Compound & Space group & System & Method & Remark & Result \\
\hline
rhombohedral Lu$_6$WO$_{12}$ & R$\bar{3}$ & - & DFT (r2SCAN) & - & r2SCAN-calculated ε$_{inf}$ 4.38 \\
orthorhombic HoPt$_2$Si & Pnma & - & DFT (r2SCAN) & - & ρ 14.05 g/cm³; signed distance to the hull of all other phases (positive above) -7 meV/atom; density of states at the Fermi energy 0.36 per eV per atom \\
orthorhombic PaZrCo(100) surface & Fddd & nonmagnetic calculation & DFT (r2SCAN) & - & surface energy γ 1.8 J/m2 \\
triclinic Mg$_{15}$CdGa$_8$P$_8$N$_{32}$(11$\bar{1}$) surface & P1 & - & DFT (r2SCAN) & - & surface energy γ 1.6 J/m2 \\
monoclinic Ca$_8$HgZnFe$_6$Si$_{16}$O$_{48}$ & C2 & - & r2SCAN+U & the magnetic order is undecided & total magnetic moment per atom 0.1 Bohr magnetons per atom \\
monoclinic Ba$_2$TaN$_3$(010) surface & C2/c & - & band alignment (HSE06, as a correction to r2SCAN+rVV10) & - & lower of the electron and hole barriers from rutile TiO$_2$ at the HSE06 level -5.65 eV; hole barrier height from rutile TiO$_2$ (HSE06) -5.65 eV; ΔE$_c$ vs rutile TiO$_2$ (HSE06, most stable face) 5.23 eV \\
cubic Lu$_3$TlC(210) surface & Pm$\bar{3}$m & - & DFT (r2SCAN) & - & surface energy γ 1.8 J/m2 \\
tetragonal Zr$_2$GaSb$_3$ & P$\bar{4}$m2 & - & DFT (r2SCAN) & - & volume 23 Å³/atom \\